Within DFT-r2SCAN, CdZnAlSbTe2 (space group Cm) is found to have a bulk modulus B of 47 GPa.

Within DFT-r2SCAN, Ta$_4$NiGa (space group I422, #97) is found to have a bulk modulus B of 215 GPa.